DFT results

monoclinic HfO$_2$, nitrogen dopant on an oxygen site neighboring a barium dopant on a hafnium site, lowest formation energy configuration for each q
functional: DD-r2SCAN
remark: not checked against measurements
lowest diagonal component of the elastic dipole tensor in its principal axes, for charge state +3 and a Fermi level at the valence band edge (positive if it swells the crystal): 13.2 eV
intermediate principal double-force moment of the defect (elastic dipole, positive = expansive), charge +3, Fermi level at the top of the valence band: 24.4 eV
most positive principal value of the elastic dipole tensor for charge state +3, Fermi level pinned at the VBM (positive for an expansive defect): 37.8 eV